Calculated properties

According to revPBE, B2 ZrCu (-0.5% strain applied along the [110] axis) has a density of states N(E) averaged over approximately E_F ± 0.2 eV of 1.396 states/eV per atom and a mean Fermi velocity ⟨v_F⟩ of 2.941 10⁵ m/s.